Simulation summary

At the LAK on r2SCAN geometries level, an O atom (bonded to 1 In and 2 Ga; to 2 In and 2 Ga without the defect; 2.33 Å from the defect) at an O vacancy holding one H (charge -1; as H on metal; the missing O was bonded to 2 In and 2 Ga; nearest metals Ga at 1.8 Å, In at 2.4 Å, Ga at 2.5 Å, In at 3.1 Å and In at 3.3 Å) in amorphous In-Ga-Zn-O (In:Ga:Zn = 2:3:1) (remark: such values missed their lab check; a learned potential made the glass; it may ionize in a larger cell; metals trap two of the electrons, and in HSE06 such forms are almost never as stable as charge +1) shows a ¹⁷O quadrupolar coupling constant C_Q of 4.62 MHz.
At the DFT (r2SCAN) level, an O atom (bonded to 3 Ga; 2.32 Å from the defect) at interstitial H (charge -1; as H on metal; nearest metals Ga at 1.5 Å, Ga at 2.6 Å, Ga at 3.4 Å, Ga at 3.4 Å and Ga at 3.5 Å) in amorphous form of Ga2O3 (remark: such values missed their lab check; a learned potential made the glass; usually not the lowest form at this charge) shows a ¹⁷O quadrupolar coupling constant C_Q of 6.67 MHz and an asymmetry ηQ of the quadrupole coupling tensor of 0.16.
According to HSE06 on r2SCAN geometries, an O atom (bonded to 3 Ga at 1.83 to 1.91 Å) in amorphous oxide of In and Ga in the atomic ratio 1:2 (pristine, quenched model 5) (remark: such values missed their lab check; a learned potential made the glass) has a ¹⁷O quadrupolar coupling constant C_Q of 4.98 MHz.
At the HSE06 on r2SCAN geometries level, an O atom (bonded to 4 Zn; 3.99 Å from the defect) at an O vacancy (charge +2; the missing O was bonded to 4 Zn; nearest metals Zn at 2.3 Å, Zn at 2.4 Å, Zn at 2.6 Å, Zn at 3.3 Å and Zn at 3.4 Å) in amorphous oxide of Ga and Zn in the atomic ratio 1:5 (remark: such values missed their lab check; a learned potential made the glass) shows a ¹⁷O quadrupolar coupling constant C_Q of 0.82 MHz.
At the HSE06 on r2SCAN geometries level, an O atom (bonded to 1 In and 3 Zn; 2.82 Å from the defect) at interstitial H (charge -1; as H on metal; nearest metals Zn at 1.7 Å, In at 1.8 Å, Zn at 2.7 Å, Zn at 2.8 Å and Zn at 3.0 Å) in amorphous In-Ga-Zn-O (In:Ga:Zn = 2:1:3) (remark: such values missed their lab check; a learned potential made the glass; usually not the lowest form at this charge; includes a lasting rearrangement of the glass) shows a ¹⁷O quadrupolar coupling constant C_Q of -3.28 MHz.
At the HSE06 on r2SCAN geometries level, an O atom (bonded to 2 In and 1 Zn; 2.63 Å from the defect) at an O vacancy with one H 2.3 Å away (charge -1; as H on metal; the missing O was bonded to 2 In and 1 Ga; the metals nearest to the vacant site are Ga at 1.4 Å, In at 1.8 Å, In at 2.2 Å, Ga at 3.3 Å and Zn at 3.5 Å) in InGaZnO4 (amorphous, quench rate = 3 K/ps) (remark: such values missed their lab check; a learned potential made the glass; metals trap two of the electrons, and in HSE06 such forms are almost never as stable as charge +1) shows a ¹⁷O quadrupolar coupling constant C_Q of 4.99 MHz.
According to HSE06 on r2SCAN geometries, an O atom (bonded to 1 In and 2 Ga at 1.84 to 2.23 Å) in amorphous In-Ga-Zn-O (In:Ga:Zn = 1:4:1) (pristine, quenched model 4) (remark: such values missed their lab check; a learned potential made the glass) has a ¹⁷O quadrupolar coupling constant C_Q of 5.33 MHz.
According to HSE06 on r2SCAN geometries, an O atom (bonded to 1 Ga and 2 Zn; to 1 Ga and 3 Zn without the defect; 3.72 Å from the defect) at an O vacancy (charge 0; the missing O was bonded to 4 Zn; nearest metals Zn at 1.6 Å, Zn at 1.9 Å, Zn at 1.9 Å, Zn at 3.0 Å and In at 3.6 Å) in amorphous In-Ga-Zn-O (In:Ga:Zn = 1:1:4) (remark: such values missed their lab check; a learned potential made the glass) has a ¹⁷O quadrupolar coupling constant C_Q of 3.74 MHz.